{"compound": "Mo₂TaSi₃", "space_group": "Amm2, orthorhombic", "method": "MS1", "volume [Å³/atom]": 14.6}
{"compound": "Ag₃Al₅", "space_group": "Amm2, orthorhombic", "method": "BEEF-vdW", "volume [Å³/atom]": 17.1}
{"compound": "Ba₃GeS₄O", "space_group": "R3m, rhombohedral", "method": "MACE-MPA-0 (machine-learned potential)", "volume [Å³/atom]": 29.4}
{"compound": "ordered MgCl₀.₅I₁.₅", "space_group": "Pm, monoclinic", "method": "rVV10", "volume [Å³/atom]": 32.1}
{"compound": "Sr₄NiPtCu₂P₄", "space_group": "Imm2, orthorhombic", "method": "HSE", "volume [Å³/atom]": 20.8}
{"compound": "In₅N₄P", "space_group": "R3m, rhombohedral", "method": "r²SCAN+SOC", "volume [Å³/atom]": 17.3}
{"compound": "YGaAl2N4", "space_group": "Pmm2", "system": "+2.4% uniaxial strain along [010]", "method": "r²SCAN+D3(BJ)-ATM", "volume [Å³/atom]": 12.2}
{"compound": "Ca₂PbSe₃", "space_group": "P-3m1, trigonal", "method": "WC", "volume [Å³/atom]": 26.5}